Computed values

Formula; Symmetry; Theory; Result; observed
Ge5As4Te5; R3m; r2SCAN+D4; "density 5.95 g/cm^3; energy relative to the most stable decomposition products 51 meV/atom; density of states at the Fermi level 0.05 per eV per atom"; -
Ti2Ta5Ga3C4; Pmma, no. 51; PBEsol; "density 11.17 g/cm^3; density of states at the Fermi level 0.38 per eV per atom"; -
Na8UP; P4/nmm; r2SCAN; "density 2.13 g/cm^3; energy relative to the most stable decomposition products 63 meV/atom; E_coh 1.95 eV/atom; density of states at the Fermi level 0.52 per eV per atom"; -
cesium telluride (Cs2Te); I41/amd, no. 141; PBE; "density 2.55 g/cm^3; E_coh 2.22 eV/atom"; Cs2Te (Pnma): density 4.3 g/cm³ (pycnometric)